{"formula": "chalcopyrite AISe", "sg": "I-42d", "case": "ε_biax = +2% in the (001) plane", "xc": "r2SCAN", "lowest zone-center optical phonon frequency (negative if imaginary) [cm^-1]": 25.12}
{"formula": "SrPbSn2O6", "sg": "P4/mmm", "xc": "MACE-MPA-0 (machine-learned potential)", "lowest zone-center optical phonon frequency (negative if imaginary) [cm^-1]": -95.83}
{"formula": "FeB-type titanium monosilicide", "sg": "Pnma", "case": "+1.5% uniaxial deformation along [010]", "xc": "MACE-MPA-0 (machine-learned potential)", "lowest zone-center optical phonon frequency (negative if imaginary) [cm^-1]": 140.2}
{"formula": "tetragonal rutile tin(IV) oxide", "case": "+0.8% uniaxial deformation along [001]", "xc": "rigid-ion Morse (force field)", "lowest zone-center optical phonon frequency (negative if imaginary) [cm^-1]": 171.6}
{"formula": "Al2AsSb", "sg": "P3m1", "xc": "PBEsol", "lowest zone-center optical phonon frequency (negative if imaginary) [cm^-1]": 51.81}
{"formula": "AlCu", "sg": "P-6m2", "xc": "PBEsol", "lowest zone-center optical phonon frequency (negative if imaginary) [cm^-1]": 182.8}
{"formula": "EuGe2-type barium silicide", "case": "ε_biax = -1.5% in the (0001) plane", "xc": "r2SCAN", "lowest zone-center optical phonon frequency (negative if imaginary) [cm^-1]": 139.3}
{"formula": "SiTeH2", "sg": "P4/mmm", "xc": "PBE", "lowest zone-center optical phonon frequency (negative if imaginary) [cm^-1]": 43.89}
{"formula": "tetradymite-type Sb2SeTe2", "sg": "R-3m", "case": "+1.2% uniaxial deformation along [0001]", "xc": "PBE+D3(BJ)", "lowest zone-center optical phonon frequency (negative if imaginary) [cm^-1]": 48.39}
{"formula": "Si8CGe7", "sg": "C2", "xc": "PET-MAD-S 1.6 (machine-learned potential)", "lowest zone-center optical phonon frequency (negative if imaginary) [cm^-1]": 101.5}
{"formula": "NiSi2", "sg": "Fm-3m", "case": "+1% uniaxial strain along [111]", "xc": "GFN1-xTB (tight binding)", "lowest zone-center optical phonon frequency (negative if imaginary) [cm^-1]": 174.4}
{"formula": "boron nitride (BN)", "case": "2D form", "xc": "rev-vdW-DF2", "lowest zone-center optical phonon frequency (negative if imaginary) [cm^-1]": 803.9}
{"formula": "Ga2AlAs2Sb", "sg": "P3m1", "case": "+1.5% uniaxial strain along [11-20], other dimensions held", "xc": "PBEsol", "lowest zone-center optical phonon frequency (negative if imaginary) [cm^-1]": 46.03}
{"formula": "NbTeF2", "sg": "P4/mmm", "xc": "PBEsol", "lowest zone-center optical phonon frequency (negative if imaginary) [cm^-1]": 69.93}
{"formula": "InAlSb2", "sg": "P-4m2", "case": "at 2 gigapascals", "xc": "PBE", "lowest zone-center optical phonon frequency (negative if imaginary) [cm^-1]": 55.77}
{"formula": "dicesium trisulfide (Cs2S3)", "sg": "Cmc21", "xc": "PBE", "lowest zone-center optical phonon frequency (negative if imaginary) [cm^-1]": 28.26}